Simulation summary

An inhibitor layer of thiophene (bound by thiophene → C4H3S* + ½ H2) on bare TiN(100) (1.78 nm² cell, 0.6 molecules per nm²) was studied in r2SCAN+rVV10 (remark: its electronic state is in doubt; this layer may not form), where its mean d(S-Ti) of the bonds to the surface equals 2.79 angstrom, its mean d(C-Ti) of the bonds to the surface equals 2.19 angstrom, its mean q_B of the largest adsorbed fragment of each molecule equals -0.66 e and its inhibitor-induced change in the dipole moment of the cell, relative to the uninhibited surface, positive if its positive end points away from the surface equals -0.28 e Å.